Simulation summary

crystal & symmetry & case & functional & lowest optical-branch frequency at the BZ center (negative for an imaginary mode) [1/cm] \\
\hline
Cu$_{2}$AuAl & Fm-3m & at 7.5 GPa & PET-OMat-S (machine-learned potential) & 166.1 \\